[DFT-r2SCAN] Li3AuS2 (Ibam), temperature: 300: κ_L along c at 300 K (r2SCAN-BTE) = 3.75 W/(m·K), lattice thermal conductivity enhancement on isotopic purification at 300 K (r2SCAN) = 0.7 %
[HSEsol] CuPt-ordered GaAlAs2 (R3m): magnetic moment = 0.00 Bohr magnetons per atom
[r2SCAN+rVV10] AgCu2AsTe4 (I-42m), (213) surface plane: E_surf = 0.46 J m⁻²
[DFT-r2SCAN] CoNiPt2 (P4/mmm): magnetic moment = 0.95 Bohr magnetons per atom